Calculations on LiTiRhPb intermetallic [F-43m] with PBEsol (remark: without LO-TO splitting) yield a highest zone-center phonon frequency of 388 cm⁻¹.

Calculations on the magnesium copper tin telluride MgCu2SnTe4 [P-42m] with LDA yield a volume of 28.6 Å³ per atom.

Calculations on the sodium lanthanum ruthenium hydride NaLaRuH6 [F-43m] with HISS yield a theoretical smallest direct gap of 4.534 eV.

With PBEsol, we obtain for W3NbC2N2 [Pmm2] a resistivity at 300 K of 27.3 μΩ cm.